Simulation summary

When Ir in an interstitial position in alpha-quartz SiO2 (charge 0, spin 1/2, about C1 symmetry, nucleus: O with 2 Si at 1.61 to 1.63 Å, 2.91 Å from the atom with the most spin) is calculated with PBEsol on HSE06 geometries, the ¹⁷O isotropic hyperfine coupling constant is -6.75 MHz, the ¹⁷O anisotropic hfi parameter (A∥ − a)/2 is -2.59 MHz, the oxygen-17 quadrupole coupling constant (QCC) is -5.20 MHz and the Voronoi spin population of the atom is 0.020 electrons.
When Ni at the Ge position in rutile GeO2 [P4_2/mnm] (charge -1, spin 1/2, about D2h symmetry, nucleus: O with 2 Ge at 1.85 to 1.88 Å and 1 Ni at 1.88 Å, 1.88 Å from the atom with the most spin, mean of 4 alike) is calculated with r2SCAN on HSE06 geometries (remark: in a test radical the isotropic part was over 25% off the all-electron value), the ¹⁷O isotropic hyperfine coupling constant is -13.6 MHz and the ¹⁷O anisotropic hfi parameter (A∥ − a)/2 is 1.06 MHz.
When a defect pair of La at the Hf position and La at the Hf position in HfO2 [Pca2_1] (charge -1, spin 1/2, about C1 symmetry, nucleus: O with 3 Hf at 2.07 to 2.14 Å, 2.68 Å from the atom with the most spin) is calculated with PBEsol on HSE06 geometries (remark: this charge is never the stable one; the defect's images may have set the spin's place; the electron may be partly the host's own), the ¹⁷O isotropic hyperfine coupling constant is -4.38 MHz, the ¹⁷O anisotropic hfi parameter (A∥ − a)/2 is -9.68 MHz, the oxygen-17 quadrupole coupling constant (QCC) is 0.80 MHz and the Voronoi spin population of the atom is 0.061 electrons.
We ran PBEsol on HSE06 geometries on a defect pair of a vacant O site and N at the O position in hexagonal La2O3 [P-3m1] (charge 0, spin 1/2, on the O site with 6 La at a mean 2.73 Å and the O site with 4 La at a mean 2.39 Å, about Cs symmetry, nucleus: O with 4 La at 2.30 to 2.45 Å, 2.3 Å from the atom with the most spin) and found that its ¹⁷O isotropic hyperfine coupling constant is -4.94 MHz, its ¹⁷O anisotropic hfi parameter (A∥ − a)/2 is -0.63 MHz, its oxygen-17 quadrupole coupling constant (QCC) is -0.44 MHz and its Voronoi spin population of the atom is 0.005 electrons.
When a defect pair of a vacant O site and Mg at the Zr position in monoclinic ZrO2 [P2_1/c] (charge +1, spin 1/2, on the O site with 3 Zr at a mean 2.09 Å, about C1 symmetry, nucleus: O with 3 Zr at 2.05 to 2.20 Å, 2.6 Å from the atom with the most spin) is calculated with r2SCAN on HSE06 geometries (remark: this charge is never the stable one; in a test radical the isotropic part was over 25% off the all-electron value), the ¹⁷O isotropic hyperfine coupling constant is -19.9 MHz and the ¹⁷O anisotropic hfi parameter (A∥ − a)/2 is -14.7 MHz.
We ran r2SCAN on HSE06 geometries on Ga on Al's site next to N on O's site in α-Al2O3 [R-3c] (charge +2, spin 1/2, about C1 symmetry, nucleus: O with 3 Al at 1.87 to 2.06 Å and 1 Ga at 2.01 Å, 2.54 Å from the atom with the most spin) (remark: in a test radical the isotropic part was over 25% off the all-electron value) and found that its ¹⁷O isotropic hyperfine coupling constant is -10.0 MHz and its ¹⁷O anisotropic hfi parameter (A∥ − a)/2 is -9.17 MHz.
We ran HSE06 on Y on Zr's site in ZrSiO4 [I41/amd] (charge +1, spin 1, about C1 symmetry, nucleus: O with 1 Si at 1.67 Å, 1 Zr at 2.20 Å and 1 Y at 2.61 Å, with the most spin) and found that its ¹⁷O isotropic hyperfine coupling constant is -26.1 MHz, its ¹⁷O anisotropic hfi parameter (A∥ − a)/2 is -45.7 MHz, its oxygen-17 quadrupole coupling constant (QCC) is -9.84 MHz, its quadrupolar asymmetry parameter η_Q is 0.74, its Voronoi spin population of the atom is 0.580 electrons and its integrated s spin density inside the atomic PAW sphere is 0.011 electrons.
When Si on Hf's site next to a vacancy of O in HfZrO4 [Pc] (polar orthorhombic phase, Hf and Zr in alternate (001) planes, charge -1, spin 1/2, on the O site with 2 Hf and 1 Zr at a mean 2.11 Å, about C1 symmetry, nucleus: O with 2 Zr at 2.07 to 2.12 Å and 1 Hf at 2.13 Å, 2.77 Å from the atom with the most spin) is calculated with HSE06, the ¹⁷O isotropic hyperfine coupling constant is -27.2 MHz, the ¹⁷O anisotropic hfi parameter (A∥ − a)/2 is -2.94 MHz, the Voronoi spin population of the atom is 0.031 electrons, the integrated s spin density inside the atomic PAW sphere is 0.003 electrons and the spin-up minus spin-down p occupation in the atom's PAW sphere is 0.013 electrons.
We ran DD-PBE0 on HSE06 geometries on K at the Ga position in β-Ga2O3 [C2/m] (charge +1, spin 3/2, on the Ga site with 4 O at a mean 1.84 Å, about C1 symmetry, nucleus: O with 3 Ga at 1.86 to 2.05 Å, 5.41 Å from the atom with the most spin) (remark: a lower, rearranged state exists) and found that its ¹⁷O isotropic hyperfine coupling constant is -17.8 MHz, its ¹⁷O anisotropic hfi parameter (A∥ − a)/2 is -11.3 MHz, its oxygen-17 quadrupole coupling constant (QCC) is 2.14 MHz and its Voronoi spin population of the atom is 0.197 electrons.
We ran DD-PBE0 on HSE06 geometries on Mo on Sn's site in rutile SnO2 [P42/mnm] (charge 0, spin 1, about C2h symmetry, nucleus: O with 1 Mo at 2.03 Å and 2 Sn at 2.07 to 2.08 Å, 2.03 Å from the atom with the most spin, mean of 2 alike) and found that its ¹⁷O isotropic hyperfine coupling constant is 1.95 MHz, its ¹⁷O anisotropic hfi parameter (A∥ − a)/2 is 1.20 MHz, its oxygen-17 quadrupole coupling constant (QCC) is 4.88 MHz and its Voronoi spin population of the atom is 0.047 electrons.
We ran HSE06 on Bi at the Si position in sinoite (Si2N2O) (charge -2, spin 1/2, about C1 symmetry, nucleus: O with 2 Si at 1.64 Å, 2.82 Å from the atom with the most spin) (remark: this charge is never the stable one) and found that its ¹⁷O isotropic hyperfine coupling constant is -4.13 MHz, its ¹⁷O anisotropic hfi parameter (A∥ − a)/2 is -1.36 MHz, its oxygen-17 quadrupole coupling constant (QCC) is -5.68 MHz, its quadrupolar asymmetry parameter η_Q is 0.12, its Voronoi spin population of the atom is 0.025 electrons and its spin-up minus spin-down p occupation in the atom's PAW sphere is 0.005 electrons.
When Cu on Zn's site next to Li on Zn's site in wurtzite ZnO [P63mc] (charge 0, spin 1, about Cs symmetry, nucleus: O with 1 Cu at 1.90 Å and 3 Zn at 2.02 to 2.04 Å, 1.9 Å from the atom with the most spin, mean of 2 alike) is calculated with DD-PBE0 on HSE06 geometries, the ¹⁷O isotropic hyperfine coupling constant is -23.6 MHz, the ¹⁷O anisotropic hfi parameter (A∥ − a)/2 is -18.4 MHz, the oxygen-17 quadrupole coupling constant (QCC) is -4.56 MHz and the Voronoi spin population of the atom is 0.239 electrons.
We ran PBEsol on HSE06 geometries on Hf at the Mg position in rock-salt MgO (charge 0, spin 1, about C2h symmetry, nucleus: O with 6 Mg at 2.07 to 2.11 Å, 4.74 Å from the atom with the most spin, mean of 4 alike) (remark: another electronic state than HSE06's; not a gapped ground state in this method) and found that its ¹⁷O isotropic hyperfine coupling constant is -11.3 MHz, its ¹⁷O anisotropic hfi parameter (A∥ − a)/2 is -0.09 MHz, its oxygen-17 quadrupole coupling constant (QCC) is 0.29 MHz and its Voronoi spin population of the atom is 0.005 electrons.
We ran r2SCAN on HSE06 geometries on Ge on Y's site next to a vacancy of Y in cubic Y2O3 [Ia-3] (charge -1, spin 1/2, on the Y site with 6 O at a mean 2.28 Å and the Y site with 6 O at a mean 2.28 Å, about C1 symmetry, nucleus: O with 2 Y at 2.21 to 2.22 Å, with the most spin) (remark: this charge is never the stable one; in a test radical the isotropic part was over 25% off the all-electron value) and found that its ¹⁷O isotropic hyperfine coupling constant is -87.8 MHz and its ¹⁷O anisotropic hfi parameter (A∥ − a)/2 is -123 MHz.